Simulation summary

Na interstitial in a-La2O3, q = +1, midgap Fermi level, mean over the most stable site in each supercell by r²SCAN+rVV10 on r²SCAN geometries (remark: not checked against measurements; a learned potential made the glass; the glass settled further in some cells) => formation energy with μ_Na = E(bulk Na) -1.45 eV, solution energy relative to a free sodium atom -2.58 eV
methyl-terminated OSG (SiCOH) with Me/Si = 1.0 (Si22C22O33H66 cell), one He atom, lowest-energy site in one cell, centered 2.59 Å from the nearest atom of the pristine glass, shortest contact He–H 2.62 Å by r²SCAN+rVV10 (remark: not checked against measurements; the glass is a bond-switching model) => incorporation energy E_inc (free-gas reference, negative means bound) -0.03 eV, zero-point energy correction to the solution energy 0.01 eV
an extra Na atom in amorphous Na2Si2O5, charge +1, Fermi level at mid-gap, mean over cells' lowest sites by DD-PBE0 on r²SCAN geometries (remark: not checked against measurements; a learned potential made the glass) => solution energy relative to a free sodium atom -2.85 eV
NTi (Fm-3m), Pd dopant on a Ti site, rich limits from the elemental reference phases or the onset of spontaneous vacancy formation, neglecting secondary compound phases by optB86b-vdW on r²SCAN geometries (remark: not checked against measurements) => solution energy of Pd under Ti-rich conditions, relative to bulk Pd 5.29 eV, solution energy of Pd under N-rich conditions, relative to bulk Pd 2.78 eV
borophosphosilicate glass with three B and two P to 14 Si (modelled as Si28B6P4O75), one H2O molecule, at one cell's lowest site, centred 1.93 Å from the nearest atom of the undisturbed glass, closest contact H to O 1.36 Å by r²SCAN on r²SCAN+rVV10 geometries (remark: not checked against measurements; the glass is a bond-switching model) => incorporation energy E_inc (free-gas reference, negative means bound) -0.47 eV
amorphous SiN:H containing 20 at.% hydrogen (modeled as Si44N62H26), one Kr atom, lowest-energy site in one cell, centered 0.73 Å from the nearest atom of the pristine glass, shortest contact Kr–H 2.29 Å by rev-vdW-DF2 on r²SCAN+rVV10 geometries (remark: not checked against measurements; the glass is a bond-switching model) => incorporation energy E_inc (free-gas reference, negative means bound) 0.54 eV
Al2Cu (I4/mcm), Zn dopant on an Al site by PBEsol on r²SCAN geometries (remark: not checked against measurements) => heat of solution of zinc (references: bulk Zn and bulk Al) 0.36 eV
amorphous Si40O70 cell representing SiOₓ at x = 1.75, one H2O molecule, lowest-energy site in one cell, centered 2.71 Å from the nearest atom of the pristine glass, shortest contact H–O 2.06 Å by r²SCAN+rVV10 (remark: not checked against measurements; the glass is a bond-switching model) => incorporation energy E_inc (free-gas reference, negative means bound) -0.70 eV, zero-point energy correction to the solution energy 0.10 eV
MoN (Pnma), Co dopant on a N site, rich limits from the elemental reference phases or the onset of spontaneous vacancy formation, neglecting secondary compound phases by optB86b-vdW on r²SCAN geometries (remark: not checked against measurements; the perfect host can distort, which makes this less sure) => solution energy of Co under Mo-rich conditions, relative to bulk Co 3.07 eV, solution energy of Co under N-rich conditions, relative to bulk Co 4.15 eV
Pd (Fm-3m), interstitial S, lowest-energy site, S coordinated by 6 Pd, S from H2S with H2 released by r²SCAN+rVV10 on rescaled r²SCAN geometries (remark: not checked against measurements; run without spin, though r2SCAN would give the crystal moments) => solution energy E_sol excluding zero-point energy 0.23 eV, solution energy including r2SCAN zero-point energy 0.17 eV
Pb dissolved interstitially in a-SiCN:H with 39% H, net charge 0, mean of per-cell minimum-energy sites by HSE06 on r²SCAN geometries (remark: not checked against measurements; the glass is a bond-switching model) => solution energy relative to a free lead atom -1.33 eV
V2N (P-31m), Ru on V's site, rich limits set by the pure elements or spontaneous vacancies, ignoring other compounds by PBEsol on r²SCAN geometries (remark: not checked against measurements) => solution energy of Ru under V-rich conditions, relative to bulk Ru 2.06 eV, solution energy of Ru under N-rich conditions, relative to bulk Ru 0.37 eV
Al3Sc (Pm-3m), Pd on Sc's site by r2SCAN (remark: not checked against measurements) => heat of solution of palladium (references: bulk Pd and bulk Sc) 1.32 eV
NTa (P-6m2), Co dopant on a N site by optB86b-vdW on r²SCAN geometries (remark: not checked against measurements) => dissolution energy of Co with bulk Co and N2 as reference states 7.91 eV
interstitial Mg in fluorinated silica glass (SiOF) containing 7% F, q = +1, midgap Fermi level, mean over the most stable site in each supercell by r2SCAN (remark: not checked against measurements; the glass is a bond-switching model) => formation energy with μ_Mg = E(bulk Mg) 0.56 eV, solution energy relative to a free magnesium atom -1.15 eV
AlCTi2 (P6_3/mmc), Co dopant on a C site by RPBE on r²SCAN geometries (remark: not checked against measurements) => dissolution energy of Co with bulk Co and diamond as reference states 5.10 eV
Si3Ti5 (P6_3/mcm), Ru dopant on a Ti site, lowest-energy inequivalent site by r2SCAN (remark: not checked against measurements) => heat of solution of ruthenium (references: bulk Ru and bulk Ti) -0.07 eV
Ni interstitial in a-SiO2, q = +1, midgap Fermi level, mean over the most stable site in each supercell by HSE06 on r²SCAN geometries (remark: not checked against measurements; a learned potential made the glass) => solution energy relative to a free nickel atom -2.11 eV
HfN (Fm-3m), Mo dopant on a Hf site by optB86b-vdW on r²SCAN geometries (remark: not checked against measurements) => heat of solution of molybdenum (references: bulk Mo and bulk Hf) 2.75 eV
W (Pm-3n), interstitial F, lowest-energy site, F coordinated by 5 W, F from HF with H2 released by RPBE on rescaled r²SCAN geometries (remark: not checked against measurements) => solution energy E_sol excluding zero-point energy 5.22 eV, solution energy including r2SCAN zero-point energy 5.18 eV
RuSi (Pm-3m), O bound to the Si vacancy, O 1-fold coordinated to Si, vacancy creation included, O from H2O precursor giving off H2, Si removed to its elemental phase by PBEsol on rescaled r²SCAN geometries (remark: not checked against measurements) => solution energy E_sol excluding zero-point energy 4.18 eV, solution energy including r2SCAN zero-point energy 3.96 eV
porous OSG (SiCOH) with CH3/Si = 2/3 (Si27C18O45H54 cell), one Ar atom, lowest-energy site in one cell, centered 2.88 Å from the nearest atom of the pristine glass, shortest contact Ar–H 3.01 Å by rev-vdW-DF2 on r²SCAN+rVV10 geometries (remark: not checked against measurements; the glass is a bond-switching model) => incorporation energy E_inc (free-gas reference, negative means bound) -0.20 eV
hydrogenated amorphous silicon carbide (SiC:H) with 42% H (modelled as Si40C44H60), one CO2 molecule, at one cell's lowest site, centred 2.87 Å from the nearest atom of the undisturbed glass, closest contact O to H 2.44 Å by r²SCAN on r²SCAN+rVV10 geometries (remark: not checked against measurements; the glass is a bond-switching model; for the intact gas, which may also react with the glass) => incorporation energy E_inc (free-gas reference, negative means bound) -0.11 eV
CoAl (Pm-3m), O trapped at a vacancy of Al, O next to 1 Co and 4 Al, one Co atom moved from its own site to a site of Al, including the vacancy's formation, O taken from O2 gas, removed Al referred to the pure element by r²SCAN+rVV10 on rescaled r²SCAN geometries (remark: not checked against measurements; run without spin, though r2SCAN would give the crystal moments; run without spin, though it lies lower with spin) => solution energy E_sol excluding zero-point energy 1.40 eV, solution energy including r2SCAN zero-point energy 1.43 eV
NbN (P-6m2), Ru on N's site, rich limits set by the pure elements or spontaneous vacancies, ignoring other compounds by optB86b-vdW on r²SCAN geometries (remark: not checked against measurements; may not be converged with the cell's size) => solution energy of Ru under Nb-rich conditions, relative to bulk Ru 7.26 eV, solution energy of Ru under N-rich conditions, relative to bulk Ru 9.93 eV
Ru interstitial in a-Ga2O3, q = +1, midgap Fermi level, mean over the most stable site in each supercell by DD-PBE0 on r²SCAN geometries (remark: not checked against measurements; a learned potential made the glass; an electronic state is unsure) => solution energy relative to a free ruthenium atom -4.48 eV
amorphous silicon oxyfluoride (SiOF) whose F atomic fraction is 7% (represented by Si36F8O68), one HF molecule, lowest-energy site in one cell, centered 2.65 Å from the nearest atom of the pristine glass, shortest contact H–O 1.71 Å by r²SCAN+rVV10 (remark: not checked against measurements; the glass is a bond-switching model) => incorporation energy E_inc (free-gas reference, negative means bound) -0.51 eV, zero-point energy correction to the solution energy 0.07 eV
NiSi (Pnma), interstitial Ga by PBEsol on r²SCAN geometries (remark: not checked against measurements; it pushes an atom of Ni off its site) => heat of solution of Ga from bulk gallium 2.64 eV
Cu interstitial in a-Nb2O5, q = +1, midgap Fermi level, mean over the most stable site in each supercell by PBEsol on r²SCAN geometries (remark: not checked against measurements; a learned potential made the glass; the glass settled further in some cells) => formation energy with μ_Cu = E(bulk Cu) 0.09 eV, solution energy relative to a free copper atom -3.99 eV
NiAl (Pm-3m), interstitial Ar, most stable site, Ar next to 4 Ni and 2 Al, Ar taken from Ar gas by r2SCAN (remark: not checked against measurements; the small cell strains the interstitial, raising its energy) => solution energy E_sol excluding zero-point energy 11.81 eV, heat of solution with zero-point correction 11.86 eV
threefold-coordinated (sp²) amorphous BN, one H2 molecule, lowest-energy site in one cell, centered 3.05 Å from the nearest atom of the pristine glass, shortest contact H–B 2.97 Å by rev-vdW-DF2 on r²SCAN+rVV10 geometries (remark: not checked against measurements; the glass is a bond-switching model; for the intact gas, which may also react with the glass) => incorporation energy E_inc (free-gas reference, negative means bound) -0.18 eV
bond-switching model of amorphous SiO2 at normal density, one H2 molecule, lowest-energy site in one cell, centered 3.06 Å from the nearest atom of the pristine glass, shortest contact H–O 2.77 Å by PBE0-D3(BJ) on r²SCAN+rVV10 geometries (remark: not checked against measurements; the glass is a bond-switching model) => incorporation energy E_inc (free-gas reference, negative means bound) -0.15 eV